Computed values

[r²SCAN] tetragonal InV2(110) slab (I4/mmm, no. 139), 4.5-Å-thick slab (remark: doubtful): ⟨d_NN⟩ = 2.337 Å, minimum interatomic distance = 2.072 Å
[r2SCAN+rVV10] tetragonal RuNiLaGe2 (I-4m2, no. 119): enthalpy of formation = -0.69 eV per atom
[r2SCANh] orthorhombic Sc2Ba2O5 (Pbam, no. 55), Sr-for-Ba substitution (SrBa), substitution level 1/8: calculated largest E_g near the Fermi energy = 3.932 eV, calculated energy separation between the highest filled and lowest empty states = 3.932 eV
[PBEsol+DMFT] monoclinic Ni5Co2Fe3 (P2/m, no. 10): largest persistent d-electron local moment in the paramagnet = 2.163 μB, max. d-shell μ_inst = 2.548 μB
[HISS] TiHf4SSe9, neutral antisite Ti on the Hf sublattice (TiHf) (site 2 of 4) in a sheet, supercell size: 30 atoms: calculated largest E_g near the Fermi energy = 1.434 eV, calculated energy separation between the highest filled and lowest empty states = 1.434 eV
[HISS] Ge6SiC (Cm), (010) surface, 9.4 Å film (remark: doubtful: it includes the strain energy of another functional's geometry): γ_surf = 0.91 J/m2
[rVV10] monoclinic NbMoVS6 (Cm, no. 8): enthalpy of formation = -1.04 eV per atom
[PET-MAD-S 1.6 (machine-learned potential)] tetragonal Pd3NbZr4 (P4/mmm, no. 123): lowest optical-branch frequency at the BZ center (negative for an imaginary mode) = 54.09 cm-1
[HSE] Pd7ZnSb2As2 (C2/m), Al substituting for Zn, 1 in 4: substitutional energy = -1.37 eV
[GGA-PBEsol] LiBC₄N₄ (No. 215), substitutional zinc on the boron site, 1/4 substitution: net spin magnetization integrated over the cell = 1 μB, largest atomic spin magnetic moment = 0.105 μB
[HSE12] monoclinic Pd5Na10S9O (Cm, no. 8), two dopants in close proximity (remark: doubtful: it includes the strain energy of another functional's geometry): E_int of the pair (< 0 for attraction) = -0.357 eV
[GGA-PBEsol] trigonal RuLiRbF6(11-20) slab (P312, no. 149), 5.3-Å-thick slab (remark: doubtful): γ_surf = 0.65 J/m2
[HSE] orthorhombic AuRh2La2(110) slab (Cmmm, no. 65), 11.4-Å-thick slab: N(E) within ~0.2 eV of E_F = 0.442 states/eV per atom
[SOGGA] chalcopyrite cadmium tin arsenide, Pb-for-Sn substitution (PbSn), substitution level 1/10: calculated energy separation between the highest filled and lowest empty states = 0.000 eV
[ωB97X] Cd3S2Se (Fdd2), Sb substituting for Se, 1 in 4: calculated largest E_g near the Fermi energy = 1.089 eV, calculated energy separation between the highest filled and lowest empty states = 0.000 eV
[MACE-MPA-0 (machine-learned potential)] cubic ZnCuHfMg(110) slab (F-43m, no. 216), 9.0-Å-thick slab: γ_surf = 1.24 J/m2